Calculated properties

the gas-phase dissociative electron attachment e⁻ + MnCp(CO)2(NH3) → Mn(CO)2(NH3)⁻ + Cp by r2SCAN-D4//ωB97X-D3(BJ) (remark: not checked against measurements; the double hybrid and the other functionals disagree; a ground state's spin is unsure) -> thermochemical threshold at 0 K 3.64 eV
amorphous In-Ga oxide (In:Ga = 1:5), Ga atom (bonded to 4 O; 3.57 Å from the defect) at an O vacancy (charge +2; the missing O was bonded to 3 Ga; nearest metals Ga at 1.6 Å, Ga at 2.4 Å, Ga at 3.1 Å, In at 3.3 Å and Ga at 3.6 Å) by LAK on r2SCAN geometries (remark: such values missed their lab check; a learned potential made the glass; includes a lasting rearrangement of the glass) -> gallium-71 quadrupolar coupling C_Q -27.0 MHz